First-principles data

Sc3ZnIn3 (C2/m, #12) was studied in r²SCAN, where its magnetic moment per atom equals 0.12 Bohr magnetons per atom.
La2MoO5 (I4/m, #87) was studied in r2SCAN+U, where its magnetic moment per atom equals 0.00 Bohr magnetons per atom.
Within r²SCAN, YTiAu4 (P4/mmm, #123) is found to have a magnetic moment per atom of 0.00 Bohr magnetons per atom.
Cr2Ni13 (P-1, #2) was studied in r²SCAN, where its magnetic moment per atom equals 0.46 Bohr magnetons per atom.
Within r2SCAN+rVV10, RbZnNpS3 (Cmcm) is found to have a magnetic moment per atom of 0.00 Bohr magnetons per atom.
MgVAs2O7 (P21/c, #14) was studied in r2SCAN+U, where its magnetic moment per atom equals 0.09 Bohr magnetons per atom.
Within r2SCAN+rVV10, YMnInSe3 (P21/m) is found to have a magnetic moment per atom of 0.00 Bohr magnetons per atom.
Within r2SCAN+U, Mg14MnFeO16 (Pmmm, #47) is found to have a magnetic moment per atom of 0.00 Bohr magnetons per atom.
Within r²SCAN, TaNiRuPd (Pmmm, #47) is found to have a magnetic moment per atom of 0.15 Bohr magnetons per atom.
Within r2SCAN+U, Ti3V2Sb(PO4)6 (R3, #146) is found to have a magnetic moment per atom of 0.14 Bohr magnetons per atom.
Within r²SCAN, Mn3InC (Pm-3m) is found to have a magnetic moment per atom of 0.00 Bohr magnetons per atom.
Within r²SCAN, HfFeCoB2 (I-4m2, #119) is found to have a magnetic moment per atom of 0.62 Bohr magnetons per atom.
Within r²SCAN, ZrV4S8 (P63/mmc, #194) is found to have a magnetic moment per atom of 0.00 Bohr magnetons per atom.
Within r²SCAN, Pd6PtAu3 (Pbam, #55) is found to have a magnetic moment per atom of 0.15 Bohr magnetons per atom.
G-phase Ti6Co7Al16 was studied in r²SCAN, where its magnetic moment per atom equals 0.13 Bohr magnetons per atom.
KFe2PdCl8 (C2/m, #12) was studied in r2SCAN+U+rVV10, where its magnetic moment per atom equals 0.00 Bohr magnetons per atom.
Within r²SCAN, Y6Fe2Al (Immm, #71) is found to have a magnetic moment per atom of 0.00 Bohr magnetons per atom.
Ta4FeCu (P4/mcc, #124) was studied in r²SCAN, where its magnetic moment per atom equals 0.00 Bohr magnetons per atom.
Within r²SCAN, CoCrS3 (P21/m, #11) is found to have a magnetic moment per atom of 0.60 Bohr magnetons per atom.
Within r2SCAN+rVV10, K3ReCl7 (Cm, #8) is found to have a magnetic moment per atom of 0.00 Bohr magnetons per atom.
PuCl2 (P-3m1) was studied in r2SCAN+rVV10, where its magnetic moment per atom equals 2.00 Bohr magnetons per atom.
Within r²SCAN, SrFeNb2N4 (Cmcm, #63) is found to have a magnetic moment per atom of 0.00 Bohr magnetons per atom.
Within r²SCAN, CoAuSn2 (P-3m1, #164) is found to have a magnetic moment per atom of 0.00 Bohr magnetons per atom.
KNiFe(PO4)2 (P21/c, #14) was studied in r2SCAN+U, where its magnetic moment per atom equals 0.23 Bohr magnetons per atom.